DFT results

samarium iron aluminum sulfide (Sm3FeAlS7) (P6_3, no. 173) | r²SCAN | vibrational free energy F_vib at T = 50 K 38 meV per atom | vibrational free energy F_vib at T = 100 K 34 meV per atom | vibrational free energy F_vib at T = 200 K 17 meV per atom | vibrational free energy F_vib at T = 298 K -10 meV per atom | vibrational free energy F_vib at T = 600 K -134 meV per atom | vibrational free energy F_vib at T = 1000 K -357 meV per atom